DFT results

[rev-vdW-DF2] multilayer MoS2 (N = 4 layers) in AbA/BcB/CaC/AbA registry, sites lettered from the bottom, anions in capitals, doped by two symmetric gates, carriers at 300 K, atoms held fixed, steps are vacuum above minus below, each extrapolated to the plane midway between the outermost atoms (remark: the same calculation in r2SCAN+rVV10 missed its lab check): electrostatic potential step with 3×10¹³ holes per cm² = -71.0 mV, electrostatic potential step with 1×10¹³ holes per cm² = -135.2 mV, electrostatic potential step with 0.3×10¹³ holes per cm² = -171.3 mV, electrostatic potential step with no carriers = -189.2 mV, electrostatic potential step with 0.3×10¹³ electrons per cm² = -163.3 mV, electrostatic potential step with 1×10¹³ electrons per cm² = -113.3 mV